HSE06 on r2SCAN+rVV10 geometries predicts that polar orthorhombic (Pca21) HfO2 with La on 12.5% of the cation sites and compensating vacancies on 3.12% of the O sites, with the dopants filling adjacent cation planes in turn, normal to the polar phase's c axis (stress-free, Hf28La4O62 cell, uniform polarization reversal through the tetragonal structure) (remark: the polar phase is strongly distorted; the tetragonal structure is no minimum here, so the path may pass by others) has a calculated E_gap (at the transition state) of 4.71 eV. DFT (r2SCAN) predicts that ZrO2 + 12.5 at.% Sc + 6.25 at.% Mo (cation basis), orthorhombic Pbca, antipolar (stress-free, Zr26Sc4Mo2O64 SQS supercell, one configuration) (remark: not checked against measurements) has a calculated E_gap (counting any defect levels) of 2.13 eV. HSE06 on r2SCAN+rVV10 geometries gives ZnO in the flat-layer P6_3/mmc-type hexagonal structure (planarity imposed), cation sites 4.17% occupied by Sn and 4.17% vacant for charge neutrality (stress-free, Zn44Sn2O48 SQS supercell, one configuration) (remark: this method missed its lab check) a calculated E_gap (counting any defect levels) of 2.54 eV. DFT-LDA predicts that polar orthorhombic (Pca21) HfO2 with Er on 6.25% of the cation sites and compensating vacancies on 1.56% of the O sites (clamped to the polar phase's (001) plane at +2% biaxial strain, in its own lowest orientation, one quasi-random Hf30Er2O63 cell) (remark: not checked against measurements; 4f levels left out) has a calculated E_gap (counting any defect levels) of 3.43 eV. HSE06 on r2SCAN+rVV10 geometries predicts that single-layer GaSe-structured InS atop a polar single layer of α-In2Se3-structured Ga2Se3 (1×1 on 1×1 supercells, polar layer strained to fit, its dipole pointing away from the GaSe-type InS on its sixfold side) (remark: not checked against measurements) has a calculated E_gap of 1.67 eV. DFT (r2SCAN) predicts that GaN in the flat-layer P6_3/mmc-type hexagonal structure (planarity imposed), with Li on 12.5% and Hf on 25% of cation sites (stress-free, Ga30Hf12Li6N48 SQS supercell, one configuration) (remark: the same calculation in HSE06 missed its lab check) has a calculated E_gap (counting any defect levels) of 1.81 eV. HSE06 on r2SCAN+rVV10 geometries predicts that La/V co-substituted HfO2 (monoclinic, P21/c) with cation fractions of 9.38% and 9.38%, respectively (stress-free, Hf26La3V3O64 SQS supercell, one configuration) (remark: not checked against measurements) has a calculated E_gap (counting any defect levels) of 3.34 eV. DD-PBE0 on r2SCAN+rVV10 geometries predicts that rock-salt CaO with 1 Zn for Ca in 16 formula units (stress-free, space group I4mm) (remark: not checked against measurements; functionals give different space groups) has a calculated E_gap of 6.27 eV. HSE06 on r2SCAN+rVV10 geometries predicts that wurtzite ZnO with In on 12.5% of the cation sites and compensating vacancies on 6.25% of the cation sites (stress-free, one quasi-random Zn39In6O48 cell, lowest unconstrained path found for polarization reversal in 48 formula units) has a calculated E_gap (at the transition state) of 2.42 eV. r2SCAN+rVV10 predicts that layered hexagonal (held flat) Al0.75Sc0.25N with As on 8.33% of the anion sites (stress-free, one quasi-random Al36Sc12N44As4 cell) (remark: the same calculation in HSE06 missed its lab check) has a calculated E_gap (counting any defect levels) of 1.35 eV. HSE06 on r2SCAN+rVV10 geometries gives an NbOI2-type monolayer of TiOI2 (relaxed from a polar start) (remark: not checked against measurements) a calculated E_gap of 1.21 eV. HSE06 on r2SCAN+rVV10 geometries gives wurtzite AlN with Ga on 8.33% of the cation sites and Lu on 8.33% of the cation sites (stress-free, one quasi-random Al40Ga4Lu4N48 cell) (remark: this method missed its lab check) a calculated E_gap (counting any defect levels) of 4.98 eV. HSE06 on r2SCAN+rVV10 geometries gives an antiparallel bilayer of CdI2-type ZnBr2 on SnSe2 in AbC AcB stacking (sites lettered from the bottom, anions in capitals, strained to a common lattice) (remark: not checked against measurements) a calculated E_gap of 1.44 eV. HSE06 on r2SCAN+rVV10 geometries gives Mn-doped layered hexagonal ZnO (8.33% of cation sites, layers held flat) (stress-free, Zn44Mn4O48 SQS supercell, one configuration) (remark: this method missed its lab check; a structure has almost no gap, so the k-mesh may be too coarse) a calculated E_gap (counting any defect levels) of 1.43 eV. DFT (PBEsol) gives polar orthorhombic ZrO2 with Ce substituting for 12.5% of the cations (coherent with the (001) plane of the polar phase at +2% biaxial strain, in its own most stable orientation, one SQS supercell (Zr28Ce4O64)) (remark: not checked against measurements) a calculated E_gap (counting any defect levels) of 1.97 eV. r2SCAN+rVV10 predicts that an α-In2Se3-type monolayer of Ga2S2Se (S-Ga-Se-Ga-S from the bottom) (relaxed from a polar start, fourfold metal below and sixfold above) (remark: not checked against measurements) has a calculated E_gap of 1.41 eV. optB86b-vdW predicts that SnSSe/PtSe2 heterobilayer (top/bottom) in AbC/AcB stacking, upper layer Se-Sn-S bottom to top (site letters run upward, cations lowercase and anions uppercase, layers constrained to equal in-plane lattice constants) (remark: not checked against measurements) has a calculated E_gap of 0.25 eV. HSE06 on r2SCAN+rVV10 geometries gives the 8-formula-unit perovskite BaTiO3 cell containing 1 Mg in place of Ti and 1 vacant O site (space group Cm, lowest-energy configuration sampled, fully relaxed at zero pressure) (remark: not checked against measurements) a calculated E_gap of 3.42 eV. HSE06 on r2SCAN+rVV10 geometries gives cubic rocksalt (B1) Al0.75Sc0.25N with zinc and zirconium substituting 8.33% and 8.33% of the cations, respectively (stress-free, Al28Sc12Zr4Zn4N48 SQS supercell, one configuration) (remark: this method missed its lab check) a calculated E_gap (counting any defect levels) of 1.65 eV. DD-PBE0 on r2SCAN+rVV10 geometries gives perovskite CaTiO3 with 2 Na for Ca and 1 O vacancy in 8 formula units (lowest arrangement found, stress-free, space group P1) (remark: not checked against measurements) a calculated E_gap of 3.96 eV.